Computed values

a-ZrO2/a-Al2O3 stack, O atom (bonded to 4 Zr at 2.06 to 2.38 Å; 3.3 Å from the defect's centre; 2.6 Å into the amorphous ZrO2 from the interface) at interstitial H (charge +1; 2.4 Å into the amorphous ZrO2 from the interface) in a stack by HSE06 ΔSCF (remark: atoms' shifts narrowly missed their lab check; one small model of the interface) => O 1s CLS vs. the same atom with the defect absent 0.37 eV
amorphous multicomponent oxide with In, Ga and Zn cations in a mole ratio of 2:1:3, O atom (neighbours In at 2.15 Å (which has 6 O), In at 2.15 Å (6 O), In at 2.18 Å (5 O), In at 2.19 Å (5 O); 2.98 Å from the defect) at an O vacancy holding one H (charge +1; as H on metal; the missing O was bonded to 2 In and 2 Zn; nearest metals Zn at 2.0 Å, In at 2.3 Å, In at 2.3 Å, Zn at 3.0 Å and Zn at 3.1 Å) by HSE06 ΔSCF on r²SCAN geometries (remark: not checked against measurements; a learned potential made the glass; without the cell's charged background, about 0.2 eV higher per unit of positive charge) => O 1s XPS binding energy shift vs. the mean over O atoms in the defect-free film 0.44 eV
amorphous gallium-zinc oxide (2:1 Ga:Zn), O atom (of a hydroxyl; neighbours Ga at 1.89 Å (which has 4 O), Zn at 2.07 Å (4 O); H at 0.968 Å; 0.97 Å from the defect) at interstitial H (charge -1; as a hydroxyl; nearest metals Ga at 2.4 Å, Zn at 2.6 Å, Zn at 2.7 Å, Zn at 3.1 Å and Ga at 3.2 Å) by LAK ΔSCF on r²SCAN geometries (remark: a learned potential made the glass; metals trap two of the electrons; without the cell's charged background, about 0.2 eV higher per unit of positive charge) => O 1s XPS binding energy shift vs. the mean over O atoms in the defect-free film 1.44 eV
hexagonal lanthana (space group No. 164), Al on the La site next to Hf on the La site, charge -1, atom: O with 1 Al at 1.77 Å, 1 Hf at 2.34 Å and 2 La at 2.48 to 2.49 Å, 1.8 Å from the defect by HSE06 ΔSCF on r²SCAN geometries (remark: such values missed their lab check) => O 1s core-level shift relative to the same site in the perfect crystal 0.48 eV, O 1s core-level binding energy shift relative to the average over O sites in the perfect crystal 0.61 eV
amorphous multicomponent oxide with In, Ga and Zn cations in a mole ratio of 3:2:1, O atom (neighbours Zn at 1.93 Å (which has 4 O), Zn at 1.96 Å (5 O), Zn at 1.97 Å (4 O), In at 2.08 Å (5 O)), defect-free, quenched sample 3 by r²SCAN ΔSCF (remark: not checked against measurements; a learned potential made the glass) => O 1s XPS binding energy shift vs. the mean over O atoms in the defect-free film 0.29 eV
rutile SnO2(110) hydroxylated to 4.7 terminal OH and 4.7 bridging OH per nm², O atom (in CH4InO; bonded to H and In; accepting 2 H bonds from O) of the adsorbed product of the step O-InMe2* + H2O → O-InMe(OH)* + CH4 (earlier: InMe3 binds at O-H and loses Me as CH4), coverage 0.78 per nm² by HSE06 ΔSCF on r²SCAN+rVV10 geometries (remark: not checked against measurements; the product may have lower forms) => ΔE_B(O 1s) relative to O bound to 2 H in H2O(g) -2.57 eV
amorphous In-Ga oxide (In:Ga = 1:2), O atom (neighbours Ga at 1.78 Å (which has 4 O), Ga at 1.84 Å (4 O), In at 2.25 Å (6 O); 3.31 Å from the defect) at an O vacancy holding one H (charge -1; as H on metal; the missing O was bonded to 3 Ga; nearest metals Ga at 2.0 Å, Ga at 2.0 Å, Ga at 2.6 Å, In at 3.2 Å and Ga at 3.3 Å) by HSE06 ΔSCF on r²SCAN geometries (remark: not checked against measurements; a learned potential made the glass; metals trap two of the electrons, and in HSE06 such forms are almost never as stable as charge +1; without the cell's charged background, about 0.2 eV higher per unit of positive charge) => O 1s XPS binding energy shift vs. the mean over O atoms in the defect-free film 0.24 eV
a-La2O3/a-HfO2 stack, O atom (bonded to 4 La at 2.27 to 2.55 Å; 4.4 Å from the defect's centre; 5.0 Å into the amorphous La2O3 from the interface) at an O vacancy (charge 0; 3.5 Å into the amorphous La2O3 from the interface) in a stack by r²SCAN ΔSCF on HSE06 geometries (remark: atoms' shifts narrowly missed their lab check; one small model of the interface; includes a wider rearrangement of the stack; atoms move off their sites; the atoms were relaxed in a higher electronic state) => O 1s CLS vs. the same atom with the defect absent 0.02 eV
amorphous multicomponent oxide with In, Ga and Zn cations in a mole ratio of 1:3:6, O atom (of a hydroxyl; neighbours Zn at 2.03 Å (which has 5 O), Zn at 2.19 Å (4 O), In at 2.28 Å (6 O); H at 0.982 Å; 0.98 Å from the defect) at an O vacancy holding two H (charge +2; as one H on metal and a hydroxyl; the missing O was bonded to 2 Ga and 1 Zn; nearest metals Ga at 1.8 Å, Ga at 1.9 Å, Zn at 2.6 Å, Zn at 3.2 Å and Ga at 3.4 Å) by HSE06 ΔSCF on r²SCAN geometries (remark: a learned potential made the glass; without the cell's charged background, about 0.2 eV higher per unit of positive charge) => O 1s XPS binding energy shift vs. the mean over O atoms in the defect-free film 1.61 eV
amorphous multicomponent oxide with In, Ga and Zn cations in a mole ratio of 2:1:1, O atom (neighbours Ga at 1.90 Å (which has 3 O), Zn at 1.91 Å (4 O), In at 2.12 Å (5 O); 2.48 Å from the defect) at an O vacancy holding one H (charge -1; as H on metal; the missing O was bonded to 1 In, 1 Ga and 1 Zn; nearest metals Ga at 1.5 Å, In at 1.8 Å, Zn at 2.1 Å, In at 3.6 Å and In at 3.6 Å) by r²SCAN ΔSCF (remark: not checked against measurements; a learned potential made the glass; it may ionize in a larger cell; metals trap two of the electrons, and in HSE06 such forms are almost never as stable as charge +1; without the cell's charged background, about 0.2 eV higher per unit of positive charge) => O 1s XPS binding energy shift vs. the mean over O atoms in the defect-free film -0.65 eV
m-ZrO2(010) with TiN(001) top and bottom electrodes and 5.5 additional O atoms per nm², O atom (bonded to 3 Zr at 2.10 to 2.26 Å and 1 Y at 2.25 Å; bonded to the added Y; 4.5 Å into the monoclinic ZrO2(010) from the electrode's outer plane) at Y on Zr's site (2.9 Å into the monoclinic ZrO2(010) from the electrode's outer plane) in a stack by r²SCAN ΔSCF (remark: atoms' shifts narrowly missed their lab check; one small model of the interface) => O 1s CLS vs. the same atom with the defect absent -0.13 eV
amorphous multicomponent oxide with In, Ga and Zn cations in a mole ratio of 3:1:1, O atom (neighbours In at 2.09 Å (which has 4 O), In at 2.10 Å (5 O), Ga at 2.10 Å (5 O), In at 2.15 Å (6 O); 2.67 Å from the defect) at an O vacancy with one H 2.2 Å away (charge -1; as H on metal; the missing O was bonded to 4 In; the metals nearest to the vacant site are In at 1.8 Å, In at 2.0 Å, In at 2.4 Å, In at 2.6 Å and In at 3.7 Å) by r²SCAN ΔSCF (remark: not checked against measurements; a learned potential made the glass; it may ionize in a larger cell; metals trap two of the electrons, and in HSE06 such forms are almost never as stable as charge +1; without the cell's charged background, about 0.2 eV higher per unit of positive charge) => O 1s XPS binding energy shift vs. the mean over O atoms in the defect-free film -0.22 eV
baddeleyite (zirconium dioxide), La on the Zr site next to F in an interstitial position, charge -2, atom: O with 3 Zr at 2.01 to 2.89 Å, 1 La at 2.37 Å, 1 F at 2.40 Å and 1 O at 2.41 Å, 2.4 Å from the defect by r²SCAN ΔSCF (remark: such values missed their lab check) => O 1s core-level shift relative to the same site in the perfect crystal -0.97 eV, O 1s core-level binding energy shift relative to the average over O sites in the perfect crystal -1.19 eV, O 1s BE shift due to initial-state effects, relative to the same lattice site in the pristine bulk -0.90 eV, final-state relaxation contribution to the O 1s BE shift from the perfect-lattice value at the same site -0.07 eV
amorphous multicomponent oxide with In, Ga and Zn cations in a mole ratio of 1:1:2, O atom (of a hydroxyl; neighbours Zn at 1.96 Å (which has 4 O), Zn at 2.00 Å (5 O), In at 2.29 Å (6 O); H at 1.020 Å; 1.02 Å from the defect) at interstitial H (charge +1; as a hydroxyl; nearest metals Zn at 2.4 Å, Zn at 2.4 Å, Zn at 2.5 Å, In at 2.7 Å and Zn at 2.8 Å) by LAK ΔSCF on r²SCAN geometries (remark: a learned potential made the glass; includes a lasting rearrangement of the glass; without the cell's charged background, about 0.2 eV higher per unit of positive charge) => O 1s XPS binding energy shift vs. the mean over O atoms in the defect-free film 0.88 eV
amorphous indium-zinc oxide (1:5 In:Zn), O atom (neighbours Zn at 1.96 Å (which has 4 O), Zn at 1.97 Å (4 O), Zn at 2.09 Å (5 O), In at 2.10 Å (5 O)), defect-free, quenched sample 4 by HSE06 ΔSCF on r²SCAN geometries (remark: not checked against measurements; a learned potential made the glass) => O 1s XPS binding energy shift vs. the mean over O atoms in the defect-free film -0.42 eV
amorphous multicomponent oxide with In, Ga and Zn cations in a mole ratio of 2:1:2, O atom (neighbours Zn at 1.91 Å (which has 4 O), Ga at 1.94 Å (5 O), Ga at 1.97 Å (5 O), Zn at 2.25 Å (5 O)), defect-free, quenched sample 6 by LAK ΔSCF on r²SCAN geometries (remark: not checked against measurements; a learned potential made the glass) => O 1s XPS binding energy shift vs. the mean over O atoms in the defect-free film -0.29 eV